Q: What does transition-state theory on RPBE with r2SCAN+rVV10's prefactor give for a single Cu adatom at an A step (with a square microfacet), with In in every second site of its edge, of Cu(111) (remark: the same calculation in r2SCAN+rVV10 missed its lab check on barriers; the adatom is metastable, as it's lower once it enters or rearranges the surface; the added element's arrangement is assumed; only a scale, as the barrier is under 3 kT)?
A: The rate constant k(25 °C) per path for terrace hops is 2.6e+11 s⁻¹, the rate constant k(100 °C) per path for terrace hops is 3.9e+11 s⁻¹, the rate constant k(250 °C) per path for terrace hops is 6.2e+11 s⁻¹ and the rate constant k(400 °C) per path for terrace hops is 8.1e+11 s⁻¹.